First-principles data

We ran r2SCAN meta-GGA on Hf3TiCr2Ir2 (I4mm) (remark: doubtful) and found that its formation energy is -0.48 eV/atom. We ran DFT (PBEsol) on monoclinic SrAgAuSnS$_4$ (C2) and found that its formation energy is -0.72 eV/atom. When monoclinic Li$_3$Lu$_3$SeS$_5$ (Cm) is calculated with optB86b-vdW (remark: doubtful: it includes the strain energy of another functional's geometry), the formation energy is -1.95 eV/atom. We ran r2SCAN+rVV10 on a free-standing 2D crystal of rhombohedral Ca$_2$HgI$_4$ (R$\bar{3}$m) (1 layer) and found that its formation energy is -1.73 eV/atom. When monoclinic VCl$_3$ (C2/m) is calculated with rVV10, the formation energy is -1.46 eV/atom. In experiments on VCl3 (R-3), the formation enthalpy is -580.7 kJ/mol (298 K). We ran DFT-LDA on Np2Pd2In (P4/mbm) (remark: not the ground state) and found that its formation energy is 0.13 eV/atom. We ran SevenNet-l3i5 (machine-learned potential) on orthorhombic V$_6$Cr$_2$Mo$_3$In (Immm) and found that its formation energy is -0.05 eV/atom. When orthorhombic Mn$_3$Al$_2$B$_2$ (Cmmm) is calculated with r2SCAN meta-GGA (remark: doubtful), the formation energy is -0.34 eV/atom. When tetragonal HfIrRhSn (I$\bar{4}$m2) is calculated with r2SCAN+SOC, the formation energy is -0.77 eV/atom. When monoclinic RuSbAs (P2$_1$/c) is calculated with OFR2 (remark: doubtful: it includes the strain energy of another functional's geometry), the formation energy is -0.33 eV/atom. When Ca2Mn3ReO16 (Cm) is calculated with r2SCAN+rVV10, the formation energy is -1.78 eV/atom. When rhombohedral Cs$_3$Rb$_2$AuBi$_2$ (R$\bar{3}$m) is calculated with PET-OMAD-S (machine-learned potential), the formation energy is -0.42 eV/atom. We ran HSE06 hybrid DFT on Ni2CuAl2 (P3m1) (remark: doubtful: it includes the strain energy of another functional's geometry) and found that its formation energy is -0.35 eV/atom. When a free-standing 2D crystal of rhombohedral SrTl$_2$O$_2$ (R$\bar{3}$m) (1 layer) is calculated with r2SCAN+D3(BJ), the formation energy is -1.60 eV/atom. We ran r2SCAN meta-GGA on orthorhombic Au$_2$HgGeS$_4$ (Pmn2$_1$) and found that its formation energy is -0.16 eV/atom. When tetragonal Ir$_4$Ni$_5$ (I4/mmm) is calculated with PET-OMat-S (machine-learned potential), the formation energy is 0.00 eV/atom.